Computed values

ωB97M-V//ωB97X-D3(BJ) gives Y(OAc)2⁺ formation via neutral loss of OAc from Y(OAc)3⁺ in the gas phase (remark: not checked against measurements) a dissociation energy at 0 K of 1.55 eV.

ωB97M-V//ωB97X-D3(BJ) gives the gas-phase reaction Ru(CO)4(PH3)⁻ (weakly bound complex) → Ru(CO)4⁻ + PH3 (remark: not checked against measurements) a dissociation energy at 0 K of 0.13 eV.

ωB97M-V//ωB97X-D3(BJ) predicts that the gas-phase dissociation ScCp2(SiH3)⁻ → ScCp2⁻ + SiH3 (remark: not checked against measurements; a ground state's spin is unsure) has a dissociation energy at 0 K of 3.38 eV.

ωB97M-V//ωB97X-D3(BJ) predicts that the gas-phase dissociation CrO2(OEt)2⁻ → CrO2(OEt)⁻ + OEt (remark: not checked against measurements; the double hybrid and the other functionals disagree; a structure keeps a stray imaginary mode) has a dissociation energy at 0 K of 2.91 eV.

ωB97M-V//ωB97X-D3(BJ) gives the gas-phase dissociation Mn(OH)(hfac)⁻ → Mn(OH) + hfac⁻ (hfac: hexafluoroacetylacetonato) (remark: not checked against measurements; spin-contaminated) a dissociation energy at 0 K of 2.76 eV.

ωB97M-V//ωB97X-D3(BJ) gives the gas-phase dissociation LaEt2(NH2)⁻ → LaEt2⁻ (rearranged) + NH2 (remark: not checked against measurements) a dissociation energy at 0 K of 3.76 eV.

ωB97M-V//ωB97X-D3(BJ) gives the gas-phase dissociation MoO2(NH2)(iPr-amd)⁻ → MoO2(NH2)⁻ + iPr-amd (iPr-amd: N,N'-diisopropylacetamidinato) (remark: not checked against measurements) a dissociation energy at 0 K of 3.12 eV.

ωB97M-V//ωB97X-D3(BJ) gives the gas-phase dissociation CoCp(CO)(thf)⁺ → Co(CO)(thf) + Cp⁺ (thf: tetrahydrofuran) (remark: not checked against measurements) a dissociation energy at 0 K of 5.60 eV.

ωB97M-V//ωB97X-D3(BJ) gives the gas-phase dissociation Nb(O)Et3⁺ (rearranged) → NbEt3⁺ + O (remark: not checked against measurements) a dissociation energy at 0 K of 5.30 eV.

ωB97M-V//ωB97X-D3(BJ) gives the gas-phase dissociation LaH(iPr)2⁻ (rearranged) → La(iPr)2 + H⁻ (remark: not checked against measurements) a dissociation energy at 0 K of 2.60 eV.

ωB97M-V//ωB97X-D3(BJ) predicts that the gas-phase dissociation ScEt2(OH)⁻ (rearranged) → ScEt(OH)⁻ + C2H5 (remark: not checked against measurements) has a dissociation energy at 0 K of 2.37 eV.

ωB97M-V//ωB97X-D3(BJ) gives the gas-phase dissociation Ge(hmds)(OH)⁻ → Ge(OH)⁻ + hmds (hmds: bis(trimethylsilyl)amido) (remark: not checked against measurements) a dissociation energy at 0 K of 3.81 eV.

ωB97M-V//ωB97X-D3(BJ) predicts that the gas-phase dissociation CuF(hfac)⁻ → Cu(hfac) + F⁻ (hfac: hexafluoroacetylacetonato) (remark: not checked against measurements) has a dissociation energy at 0 K of 3.42 eV.

ωB97M-V//ωB97X-D3(BJ) gives the gas-phase dissociation InH3(AsH3)⁻ (rearranged) → InH2(AsH3) + H⁻ (remark: not checked against measurements) a dissociation energy at 0 K of 2.93 eV.

ωB97M-V//ωB97X-D3(BJ) gives the gas-phase dissociation WCl5(OSiMe3)⁻ → WCl4(OSiMe3) + Cl⁻ (remark: not checked against measurements; far from the other functionals) a dissociation energy at 0 K of 2.42 eV.

ωB97M-V//ωB97X-D3(BJ) predicts that the gas-phase dissociation WHEt5⁻ (rearranged) → WHEt4⁻ (rearranged) + C2H5 (remark: not checked against measurements; a ground state's spin is unsure) has a dissociation energy at 0 K of 1.99 eV.

ωB97M-V//ωB97X-D3(BJ) predicts that the gas-phase dissociation LaCl3(PMe3)⁺ → LaCl3 + PMe3⁺ (remark: not checked against measurements) has a dissociation energy at 0 K of 0.77 eV.

ωB97M-V//ωB97X-D3(BJ) predicts that the unimolecular decomposition of the free PCl2(NiPr2) cation to Cl + PCl(NiPr2)⁺ (remark: not checked against measurements; the ion is at best metastable) has a dissociation energy at 0 K of 1.47 eV.

ωB97M-V//ωB97X-D3(BJ) predicts that the gas-phase dissociation Zr(tBu)(OMe)3⁺ → Zr(tBu)(OMe)2 + OCH3⁺ (rearranged) (remark: not checked against measurements) has a dissociation energy at 0 K of 5.39 eV.

ωB97M-V//ωB97X-D3(BJ) gives the gas-phase dissociation Mo(NMe2)2⁺ → Mo(NMe2) + NMe2⁺ (rearranged) (remark: not checked against measurements) a dissociation energy at 0 K of 3.03 eV.

ωB97M-V//ωB97X-D3(BJ) predicts that the gas-phase dissociation Mg(NH2)(NHtBu)⁻ → Mg(NH2)⁻ + NHtBu (remark: not checked against measurements) has a dissociation energy at 0 K of 2.45 eV.

ωB97M-V//ωB97X-D3(BJ) gives the gas-phase dissociation CoCp(CO)(OH2)⁺ → CoCp(OH2)⁺ + CO (remark: not checked against measurements) a dissociation energy at 0 K of 0.97 eV.

ωB97M-V//ωB97X-D3(BJ) predicts that the gas-phase dissociation Ru(CO)2(tBu-dad)⁺ → Ru(CO)(tBu-dad) + CO⁺ (tBu-dad: 1,4-di-tert-butyl-1,4-diazabutadiene) (remark: not checked against measurements; a ground state's spin is unsure) has a dissociation energy at 0 K of 10.46 eV.

ωB97M-V//ωB97X-D3(BJ) gives the gas-phase dissociation Ti(SiMe3)(OMe)3⁺ (rearranged) → Ti(OMe)3 + SiMe3⁺ (remark: not checked against measurements) a dissociation energy at 0 K of 2.81 eV.

ωB97M-V//ωB97X-D3(BJ) gives the gas-phase dissociation PH2(hmds)⁻ (in loosely held pieces) → PH2⁻ + hmds (hmds: bis(trimethylsilyl)amido) (remark: not checked against measurements; the ion is at best metastable) a dissociation energy at 0 K of 1.78 eV.

ωB97M-V//ωB97X-D3(BJ) predicts that the gas-phase dissociation CrO2(OH)(OiPr)⁺ → CrO2(OiPr) + OH⁺ (remark: not checked against measurements; the double hybrid and the other functionals disagree; the ion is at best metastable) has a dissociation energy at 0 K of 6.31 eV.

ωB97M-V//ωB97X-D3(BJ) gives the gas-phase dissociation TeCl(OtBu)⁻ → TeCl⁻ + OtBu (remark: not checked against measurements) a dissociation energy at 0 K of 1.90 eV.

ωB97M-V//ωB97X-D3(BJ) predicts that the gas-phase dissociation NbF5(SMe2)⁺ (in loosely held pieces) → NbF5 + Me2S⁺ (remark: not checked against measurements) has a dissociation energy at 0 K of 0.35 eV.

ωB97M-V//ωB97X-D3(BJ) predicts that the gas-phase dissociation SnH2(NMe2)2⁺ → SnH2(NMe2) + NMe2⁺ (rearranged) (remark: not checked against measurements) has a dissociation energy at 0 K of 1.00 eV.

ωB97M-V//ωB97X-D3(BJ) gives the gas-phase dissociation NbF5(PMe3)⁺ (in loosely held pieces) → NbF4(PMe3) + F⁺ (remark: not checked against measurements) a dissociation energy at 0 K of 14.13 eV.

ωB97M-V//ωB97X-D3(BJ) gives the gas-phase dissociation Te(NEt2)(OH)⁻ → Te(OH) + NEt2⁻ (remark: not checked against measurements) a dissociation energy at 0 K of 1.88 eV.

ωB97M-V//ωB97X-D3(BJ) gives the gas-phase dissociation Nb(O)H(OiPr)2⁻ → NbO(OiPr)2⁻ + H (remark: not checked against measurements) a dissociation energy at 0 K of 2.82 eV.